First-principles data

(101)-oriented alpha-cristobalite SiO2 with a silanol number of 4.9 OH/nm2 (all single silanols), reaction O-SiH2(NEt2)* + H2O2 → O-SiH2(OOH)* + HNEt2 (co-reactant's ligand exchange; following O-H* + SiH2(NEt2)2 → O-SiH2(NEt2)* + HNEt2; the grafted Si is bonded to one O of the surface), computational cell spanning 1.63 nm^2 by r2SCAN+rVV10 (remark: not checked against measurements; other bonds change too) → reaction energy (from the separated reactants to the separated products) -0.31 eV, reaction energy (from the separated reactants to the adsorbed products, before desorption) -1.13 eV, desorption energy of the gaseous product 0.82 eV
an O vacancy with added N near the interface of Al2O3 on Si(001), 0.2 Å into the amorphous Al2O3 from interface 1, the upper (001) face of Si against Al2O3 by r2SCAN (remark: one site in one model; shallow levels aren't counted) → stable charge across the gap of Si -1 e
monoclinic hafnium oxide, N–Sn defect pair (NO–SnHf), charge +2, spin 1/2, on the O site with 3 Hf at a mean 2.08 Å, about C1 symmetry, nucleus: N with 1 O at 1.39 Å and 2 Hf at 2.14 to 2.24 Å, part of the defect and with the most spin by r2SCAN on HSE06 geometries → quadrupole coupling eQVzz/h of ¹⁴N -7.14 MHz, net spin on the atom (in its Voronoi cell) 0.767 electrons
the reaction Ni(acac)2* → Ni(CH3C(O)CC(CH3)O)(acac)* + H* on Al/Ni-terminated NiAl(110) precovered with 1.8 CH3CH(CH2)CH3 per nm², 1.64 nm² cell, acac: acetylacetonate by harmonic transition-state theory on optB88-vdW//rev-vdW-DF2 (remark: the same calculation in rev-vdW-DF2 missed its lab check on clean surfaces' barriers; may be too fast, as any rise to the separated fragments isn't counted) → log10 of the forward rate constant in s⁻¹ (200 °C) -9.5, log10 of the forward rate constant in s⁻¹ (300 °C) -5.9, log10 of the forward rate constant in s⁻¹ (400 °C) -3.4
BN in the cubic F-43m structure with 6.25% of the B atoms replaced by Sn (5.3×10²¹ cm⁻³), non-SOC calculation, ordered array of neutral impurities, host at its undoped r2SCAN lattice constants by r2SCAN (remark: not checked against measurements) → number of free electrons per dopant 1
O monovacancy near the interface of Al2O3-capped, In-terminated InP(001), 0.1 Å into the amorphous Al2O3 from interface 1, the upper cation-terminated (001) face of InP against Al2O3, total charge 0, reaction: the O vacancy + H2 → 2 H on its cations by r2SCAN+rVV10 + transition-state theory with a kT/h prefactor (remark: one path at one site in one model; the products have a lower arrangement; not checked against measurements) → log10 of the zero-point-corrected reverse rate per second (at 125 °C) 0.9, log10 of the zero-point-corrected reverse rate per second (at 400 °C) 6.0
sapphire (alumina), Hf–Hf defect pair (HfAl–HfAl), charge +1, spin 1/2, about D3 symmetry, nucleus: Al with 6 O at 1.83 to 2.00 Å, 3.51 Å from the atom with the most spin, mean of 6 alike by DD-PBE0 on HSE06 geometries → quadrupole coupling eQVzz/h of ²⁷Al -3.54 MHz, net spin on the atom (in its Voronoi cell) 0.001 electrons
3C-silicon carbide, S substituting for C (SC), charge state +1, 1 unpaired electron, free-carrier scattering neglected, defect concentration 1 × 10²⁰ cm⁻³, T = 300 K, RTA by PBEsol (partly with r2SCAN force constants) + T-matrix and Boltzmann transport (remark: the same calculation in r2SCAN missed its lab check on dopants that give free carriers; the defect's scattering is probably a little low; leaves out scattering by the defect's spin or reorientation; may not be converged in the phonon mesh) → phonon frequency (below which 50% of the heat is carried) 3.6 THz, phonon mean free path (below which 50% of the heat is carried) 1000 nm
amorphous oxide of Ga and Zn in the atomic ratio 1:2, Zn atom (neighbours O at 1.92, 1.96 and 2.31 Å; H at 1.62 Å; nearest metal Zn at 2.92 Å; 1.62 Å from the defect) at an O vacancy holding one H (charge -1; as H on metal; the missing O was bonded to 4 Zn; nearest metals Zn at 1.8 Å, Zn at 1.8 Å, Zn at 2.0 Å, Zn at 2.2 Å and Ga at 3.1 Å) by r2SCAN ΔSCF (remark: not checked against measurements; a learned potential made the glass; it may ionize in a larger cell; metals trap two of the electrons, and in HSE06 such forms are almost never as stable as charge +1; without the cell's charged background, about 0.2 eV higher per unit of positive charge) → core-level Zn 2p binding-energy shift (relative to its element's mean in the defect-free film) 0.20 eV
ZnO in P63mc, O vacancy at the threading screw (c-type) dislocation, Burgers vector [0001], line along [0001], lowest core structure found, one defect per 10.4 Å of line by r2SCAN (remark: not checked against measurements) → transition level above the bulk valence band (+2/0, in the bulk) 0.70 eV
ScF3(100) at its sixfold site, reaction Sc* + F* + HCOOH(g) → Sc(HCOO)* + HF(g) at a top Sc atom (originally bonded to 6 F), 1.62 nm² cell by ωB97M-V//r2SCAN+rVV10 (remark: not checked against measurements) → reaction energy of the ligand's uptake -0.82 eV
WS2, recoiling S atom, 2H polytype, bonded to 3 W, 168-atom cell at 0 K, at r2SCAN+rVV10's lattice, kicked about 3° off [11-20], 47° from pointing at a bonded neighbour, on a line that passes 0.2 Å from the S atom 3.2 Å ahead, one trajectory after a recoil of 24.8 eV by r2SCAN molecular dynamics → kinetic energy of the struck atom (at 444.04 fs) 1.22 eV, kinetic energy of the struck atom (at 664.99 fs) 0.53 eV
inward transport of hydrogen atoms at the (100)-oriented rhodium surface, 15.5 H atoms per nm² adsorbed (9 per cell), weakest-bound atom only, from the most stable surface site to the most stable site no deeper than 2.15 Å, remaining H left on the surface, over-the-barrier only by r2SCAN+rVV10 + harmonic transition-state theory on rescaled rev-vdW-DF2 geometries and vibrations (remark: not checked against measurements) → log10 of the rate constant in s⁻¹ (200 °C) 3.3, log10 of the rate constant in s⁻¹ (300 °C) 5.0, log10 of the rate constant in s⁻¹ (400 °C) 6.2
the reaction Ir(acac)(CO)2* → Ir(acac)(CO)* + CO* on Ir(211) precovered with 7.7 CO per nm², 1.82 nm² cell, acac: acetylacetonate by harmonic transition-state theory on RPBE//rev-vdW-DF2 (remark: an adsorbed state may be short-lived; it may split as it lands; may be too fast, as any rise to the separated fragments isn't counted; the reactant is unbound in this method, so this means little) → log10 of the forward rate constant in s⁻¹ (200 °C) 11.3, log10 of the forward rate constant in s⁻¹ (300 °C) 11.6, log10 of the forward rate constant in s⁻¹ (400 °C) 11.8
gaseous VO(OEt)3, name: triethoxooxovanadium by binary-encounter-Bethe (BEB) theory on Hartree-Fock orbitals with an ωB97M-V threshold (remark: not checked against measurements) → total electron-impact ionization cross section at 70 eV 23.3 Å², total electron-impact ionization cross section at 100 eV 23.5 Å², total electron-impact ionization cross section at 200 eV 19.7 Å², total electron-impact ionization cross section at 500 eV 12.0 Å², total electron-impact ionization cross section at 1000 eV 7.42 Å²
fluorinated cubic bixbyite In2O3(111) with F density 10.1 nm⁻², etch step *InF4 + HCl(g) → *InF4-Cl + H (on 1 F) (HCl splitting its H-Cl bond), lateral cell size: 1.78 nm² by r2SCAN+rVV10 (remark: the surface has many forms, and lower ones may exist) → In-Cl distance at the transition state (a bond that the reaction forms) 2.69 Å, Cl-H distance at the transition state (a bond that the reaction breaks) 1.33 Å
O/H:Ge(100)-(2×1) (one H on every dimer atom, 6.3 O nm⁻²), in-plane supercell area: 1.28 nm2 by r2SCAN+rVV10 (remark: a rebuilt layer, which a real surface needn't reach) → mean Bader charge before the modification (surface Ge bonded to 2 O of the added atoms) 0.31 e, mean Bader charge after the modification (surface Ge bonded to 2 O of the added atoms) 1.27 e, mean length of the intact back bonds to Ge before the modification (surface Ge bonded to 2 O of the added atoms) 2.447 Å, mean length of the intact back bonds to Ge after the modification (surface Ge bonded to 2 O of the added atoms) 2.442 Å
aqueous cleavage of the Si-Ge bond of Si(OH)2-Ge on an edge of a ten-atom cage cut from silicon and capped with H, as on a (100) face, with Si elsewhere (a cluster model of SiGe) by F⁻, associative pathway, 3 additional explicit waters, etchant concentration 1 mol/L by r2SCAN-D4/SMD//B3LYP-D4 (remark: this method missed its lab check) → Gibbs energy of the reactant complex relative to the separated reactants (25 °C) 2.3 kJ/mol, Gibbs energy of the first transition state relative to the separated reactants (Si-F forms, 25 °C) 29.1 kJ/mol, Gibbs energy of the first intermediate relative to the separated reactants (adduct, 25 °C) 6.5 kJ/mol, Gibbs energy of the second transition state relative to the separated reactants (Si-Ge breaks, 25 °C) 8.2 kJ/mol, Gibbs energy of the second intermediate relative to the separated reactants (with the bond broken and a new group on the center, 25 °C) -15.7 kJ/mol, Gibbs energy of the third transition state relative to the separated reactants (H transfer, 25 °C) -7.3 kJ/mol
amorphous indium gallium zinc oxide with an atomic ratio of In:Ga:Zn = 3:1:1, O atom (bonded to 2 Ga and 1 Zn; 2.88 Å from the defect) at an O vacancy with one H 2.2 Å away (charge -1; as H on metal; the missing O was bonded to 4 In; the metals nearest to the vacant site are In at 1.8 Å, In at 2.0 Å, In at 2.4 Å, In at 2.6 Å and In at 3.7 Å) by HSE06 on r2SCAN geometries (remark: such values missed their lab check; a learned potential made the glass; it may ionize in a larger cell; metals trap two of the electrons, and in HSE06 such forms are almost never as stable as charge +1) → quadrupole coupling C_Q of ¹⁷O 4.35 MHz
NH2/NH-terminated β-Si3N4(0001) (6.0 and 6.0 nm⁻², respectively), reaction N-H* + SiHMe(OEt)2 → N-SiHMe(OEt)* + EtOH (first ligand exchange), computational cell spanning 1.50 nm^2 by r2SCAN+rVV10 → zero-point correction to the activation barrier (from the adsorbed state) -0.06 eV, zero-point correction to the transition-state energy (relative to the separated reactants) -0.06 eV, zero-point correction to the adsorption energy before reaction 0.00 eV, zero-point correction to the reaction energy (from the separated reactants to the separated products) -0.02 eV
added nitrogen atom in amorphous Ta50C25N25, averaged over structural models, ZPE neglected by PBEsol on rescaled r2SCAN geometries (remark: not checked against measurements; a cell of the glass isn't fully settled; the settled glass's own saddles weren't calculated, which makes the barrier unsure; leaves out a cell with no converged saddle; exchange with the host's own atoms wasn't searched, and may be easier; for H in metallic glasses such barriers are mostly above the measured ones; a learned potential made the glass) → activation energy of permeation (per atom, from N2 gas) 1.17 eV
bare Co(0001) surface, Cl atom (bonded to 3 Co of the surface) of adsorbed atomic Cl, surface concentration Γ = 1.19 nm⁻² by r2SCAN+rVV10 → bond length Cl-Co (to the surface) 2.33 Å, height above the adsorbate-free surface's top heavy atom 1.9 Å
non-crystalline SiOₓ of composition x = 1.75 (Si40O70 cell), reaction Si-Si + NH3 → Si-NH2 + H-Si of one molecule with one Si-Si bond, one 2.3-Å bond chosen because its product lies low, the Si under attack bonded to 3 O and 1 Si, the departing Si to 3 O and 1 Si at 110°, 110° and 111° to that bond by r2SCAN+rVV10 (remark: not checked against measurements; the glass is a bond-switching model) → energy of the molecule beside the bond before it reacts (relative to the free gas and the empty glass) -0.11 eV
aqueous conversion of [Zn(C4H13N3)(H2O)3]²⁺ (octahedral, singlet, ligand bound by 3 amine N) to [Zn(C4H13N3)(H2O)]²⁺ (tetrahedral, singlet, ligand bound by 3 amine N), balanced by liquid water; ligand, in any protonation state: diethylenetriamine by ωB97M-V/SMD//B3LYP-D4 with no outer waters (remark: not checked against measurements) → standard Gibbs energy change at 25 °C 4.2 kJ/mol
W_5/m-ZrO2(-111) (clean surface), prior to any reaction with the substrate by rev-vdW-DF2 (remark: the same calculation in r2SCAN+rVV10 missed its lab check; rests on an intact structure that is metastable against reacting with the surface) → energy of the heaped or upright form less the flat-lying form -1.16 eV
aluminum nitride, Ga–vacancy defect pair (GaAl–VAl), charge -2, spin 1/2, about Cs symmetry, nucleus: Al with 4 N at 1.86 to 1.90 Å, 1.86 Å from the atom with the most spin, mean of 2 alike by HSE06 (remark: the isotropic part lacks core polarization) → principal ²⁷Al hyperfine value (smallest in size) -26.5 MHz, principal ²⁷Al hyperfine value (middle in size) -30.0 MHz, principal ²⁷Al hyperfine value (largest in size) -30.7 MHz
diffusion of the pair of substitutional B and a vacancy on Si sites along the (112)[1-10] symmetric tilt grain boundary in C11b WSi2 by RPBE (remark: not checked against measurements; a lower path may exist) → migration barrier (along [11-1]) 2.65 eV, migration barrier in the easiest direction minus the bulk's 2.01 eV, migration barrier in the easiest direction minus the bulk's, plus the segregation energy -0.93 eV
reaction [CH3][N]1[SiH]2[N]([CH3])[C]12[CH3]* → [CH3][N]1[Si]2[N]([CH3])[C]12[CH3]* + H* on Ni/Si-terminated NiSi(010) (axes b < a < c) by optB88-vdW//rev-vdW-DF2 (remark: not checked against measurements; a pose with a barely broken bond is lower) → reaction energy (each species adsorbed separately) -0.01 eV
gaseous NbF4(NHtBu), name: (tert-butylamido)tetrafluoroniobium by binary-encounter-Bethe (BEB) theory on G0W0 levels//ωB97X-D3(BJ) (remark: not checked against measurements) → peak total electron-impact ionization cross section 21.6 Å², electron energy at the peak of the ionization cross section 91 eV
amorphous indium gallium zinc oxide with an atomic ratio of In:Ga:Zn = 3:2:1, O atom (bonded to 3 In and 1 Ga; 3.39 Å from the defect) at an O vacancy holding one H (charge -1; as H on metal; the missing O was bonded to 2 In and 2 Ga; nearest metals Ga at 1.6 Å, In at 2.1 Å, Ga at 2.2 Å, In at 2.8 Å and Zn at 3.4 Å) by HSE06 on r2SCAN geometries (remark: such values missed their lab check; a learned potential made the glass; it may ionize in a larger cell; metals trap two of the electrons, and in HSE06 such forms are almost never as stable as charge +1) → quadrupole coupling C_Q of ¹⁷O 2.13 MHz
heavily oxygen-doped InN (P63mc, 6.25% of the nitrogen replaced, 2.0×10²¹ dopant atoms/cm³), non-SOC calculation, ordered array of neutral impurities, host at its undoped r2SCAN lattice constants by HSE06 on r2SCAN geometries (remark: this method missed its lab check) → Fermi level above the valence band edge 2.485 eV, rise of the absorption edge 2.105 eV, optical effective mass of the electrons 0.510 m_e, unscreened plasma energy 2.33 eV
amorphous indium gallium zinc oxide with an atomic ratio of In:Ga:Zn = 1:3:6, Zn atom (bonded to 4 O; 3.71 Å from the defect) at an O vacancy holding one H (charge -1; as H on metal; the missing O was bonded to 2 Ga and 2 Zn; nearest metals Zn at 1.8 Å, Zn at 2.2 Å, Ga at 2.7 Å, Ga at 3.1 Å and Ga at 3.4 Å) by LAK on r2SCAN geometries (remark: such values missed their lab check; a learned potential made the glass; it may ionize in a larger cell; metals trap two of the electrons, and in HSE06 such forms are almost never as stable as charge +1) → quadrupole coupling C_Q of ⁶⁷Zn 29.9 MHz